When Cs2Se2Te [Cmc2_1, No. 36] is calculated with DFT-PBE, the electron effective mass is 0.53 mₑ.